First-principles data

Within LAK, ordered Mo0.5W0.5B2 (space group No. 166) (R-3m order with 14% unlike pairs) (remark: doubtful: it includes the strain energy of another functional's geometry) is found to have a formation energy of -0.36 eV per atom. Ir3Rh3Pt2Al8 intermetallic (space group No. 42) (Fmm2 order with 57% unlike pairs) was studied in r²SCAN, where its formation energy equals -1.06 eV per atom.